Computed values

YZrIr2Al in I-4m2, No. 119 | AM05 | V/N 19.4 A^3/atom
Hf2CuH2 in I4/mmm, No. 139, on the lattice of Hf2PdH2 | PBEsol | electronic DOS in a window of about ±0.2 eV centered on the Fermi energy 0.591 states/eV per atom | direction-averaged Drude plasma frequency 4.272 eV | ω_p (basal plane) 4.373 eV | ω_p ∥ c 4.063 eV | mean ρ_0 × λ over crystal directions 10.79 10⁻¹⁶ Ω m² | (ρλ)_ab 10.04 10⁻¹⁶ Ω m²
In3NbO4 in Imm2, No. 44 | r2SCAN | D_calc 5.511 g/cm^3 | avg. NN distance r_NN 2.040 Å | lattice parameter a 6.257 Å | cell length b 7.836 Å | length of lattice vector c 6.161 Å | average distance from the In site to its first coordination shell 2.415 Å
LaHf2Zn3In6 in C2/m, No. 12 | PBEsol (remark: doubtful) | enthalpy of mixing ΔH_mix from the P4/mmm end members HfZnIn2 and LaZnIn2 8.994 meV per atom
Zr2TiHfN4 in I4/mmm, No. 139 | PBEsol (remark: without LO-TO splitting) | highest Γ-point phonon frequency 559 cm⁻¹
Cu3AsSe4 in P-43m, at 0.5 GPa | LDA | electronic DOS in a window of about ±0.2 eV centered on the Fermi energy 0.421 states/eV per atom
RuAgO3 in Pmmm | LDA | electronic DOS in a window of about ±0.2 eV centered on the Fermi energy 0.612 states/eV per atom
Sr2Ca2Ru4SiGe3 in I4mm, No. 107, +0.8% biaxial strain in the (001) plane | r2SCAN+SOC | electronic DOS in a window of about ±0.4 eV centered on the Fermi energy 0.381 states/eV per atom | energy relative to the unstrained structure 1.565 meV per atom | average in-plane normal stress (+ tensile, − compressive) 1.307 GPa